Simulation summary

Q: What does r2SCAN give for a P_C center (site 3 of 5) in TaSi4C5 [P3m1] (1 out of 20)?
A: The lattice constant a is 3.147 Å, the lattice constant c is 13.29 Å, the mean distance from the doped site to its 4 nearest neighbours is 2.237 Å and the change in volume per atom is 2.273 %.

Q: What does r2SCAN give for the (0001) facet of Na3As-type Na3Sb (film thickness 18.9 Å) (remark: doubtful: it includes the strain energy of another functional's geometry)?
A: The surface energy is 0.29 J/m2.

Q: What does PET-OMAD-S (machine-learned potential) give for a neutral Si vacancy (site 2 of 4) in TaSiC2 [P3m1] (48-atom cell, from the pure elements)?
A: The formation energy is 6.43 eV.

Task: estimate the PBEsol result for a V_Ag (q = 0) center in silver bismuth sulfide (AgBiS2) [R-3m] (simulation box of 28 atoms).
Answer: mean outward shift of the defect site's first shell of neighbours 0.158 Å and largest shift of a host atom 0.193 Å

Q: What does PBE give for a (001) film of TiSi2 (about 9 Å thick, with Hf for the outermost Ti)?
A: The mean distance to the nearest neighbour is 2.585 Å, the height between the outermost atoms is 6.775 Å and the distance from a replaced site to the nearest atom of the rest of the film is 2.707 Å.

Q: What does HSE06 give for a sheet of WTe2?
A: The electron affinity is 3.30 eV.

Task: estimate the PBE result for a nanosheet of tungsten molybdenum oxide (WMoO6) (remark: doubtful).
Answer: work function 8.68 eV

Q: What does PBEsol give for a neutral In vacancy in Sc2InGaO6 [R3] (40-atom cell)?
A: The mean outward shift of the defect site's first shell of neighbours is 0.187 Å and the largest shift of a host atom is 0.241 Å.